First-principles data

Task: estimate the binary-encounter-Bethe (BEB) theory on G0W0 levels//ωB97X-D3(BJ) result for gaseous ZnCl(NSi2H6) (name: chloro(disilylamido)zinc) (remark: not checked against measurements).
Answer: total electron-impact ionization cross section Q_ion(12 eV) 0.276 Å², total electron-impact ionization cross section Q_ion(15 eV) 2.31 Å², total electron-impact ionization cross section Q_ion(20 eV) 6.14 Å², total electron-impact ionization cross section Q_ion(30 eV) 11.3 Å², total electron-impact ionization cross section Q_ion(50 eV) 15.2 Å² and total electron-impact ionization cross section Q_ion(70 eV) 16.0 Å²

Q: What does binary-encounter-Bethe (BEB) theory on G0W0 levels//ωB97X-D3(BJ) give for gaseous PCl3 (name: phosphorus trichloride) (remark: not checked against measurements)?
A: The total electron-impact ionization cross section Q_ion(12 eV) is 0.221 Å², the total electron-impact ionization cross section Q_ion(15 eV) is 1.81 Å², the total electron-impact ionization cross section Q_ion(20 eV) is 5.13 Å², the total electron-impact ionization cross section Q_ion(30 eV) is 9.56 Å², the total electron-impact ionization cross section Q_ion(50 eV) is 12.9 Å² and the total electron-impact ionization cross section Q_ion(70 eV) is 13.4 Å².